Simulation summary

crystal & space group & functional & birefringence at 589 nm, if that lies below the direct gap & refractive index at 589 nm, if that lies below the direct gap \\
\hline
Ga$_4$Mo$_3$O$_{16}$Zn$_4$ & No. 186 & r²SCAN with independent particles and HSE06's gap, at 589 nm & 0.327 & 2.40 \\
Br$_6$In$_2$LiSc & No. 225 & r²SCAN+rVV10 with independent particles and HSE06's gap, at 589 nm & 0.000 & 2.21 \\
LiSrB3S6 & Cc & r²SCAN with independent particles and HSE06's gap, at 589 nm & 0.421 & 2.16 \\
SrSbF5 & Pbcm & r²SCAN+rVV10 with independent particles and HSE06's gap, at 589 nm & 0.049 & 1.64 \\
Ge$_3$S$_7$Se$_5$Zn$_6$ & No. 8 & r²SCAN with independent particles and HSE06's gap, at 589 nm & 0.049 & 2.57 \\
Ba3CaMoO7 & P2/m & r²SCAN with independent particles and HSE06's gap, at 589 nm & 0.026 & 2.18 \\
O$_2$Rb$_2$ & No. 71 & r²SCAN+rVV10 with independent particles and HSE06's gap, at 589 nm & 0.132 & 1.64 \\
BrCl$_4$Cs & No. 140 & r²SCAN+rVV10 with independent particles and HSE06's gap, at 589 nm & 0.326 & 2.08 \\
ordered Cs$_{0.5}$Rb$_{0.5}$Br$_3$ & No. 4 & r²SCAN with independent particles and HSE06's gap, at 589 nm & 1.079 & 2.19 \\
titanite-type CaGeO$_5$Ti & No. 14 & r²SCAN with independent particles and HSE06's gap, at 589 nm & 0.159 & 2.02 \\
K2Au2SnS4 & P-1 & r²SCAN+rVV10 with independent particles and HSE06's gap, at 589 nm & 0.152 & 2.38 \\
Cl$_3$FGe$_2$ & No. 8 & r²SCAN+rVV10 with independent particles and HSE06's gap, at 589 nm & 2.150 & 2.76 \\
Sn2Ta2O7 & I41md & r²SCAN with independent particles and HSE06's gap, at 589 nm & 0.075 & 2.58 \\
AgF$_7$Sn & No. 8 & r²SCAN with independent particles and HSE06's gap, at 589 nm & 0.326 & 1.76 \\
monoclinic Ag$_2$Mo$_2$O$_7$ & - & r²SCAN with independent particles and HSE06's gap, at 589 nm & 0.045 & 2.48 \\
tetragonal NbO$_5$P & - & r²SCAN+rVV10 with independent particles and HSE06's gap, at 589 nm & 0.108 & 1.99 \\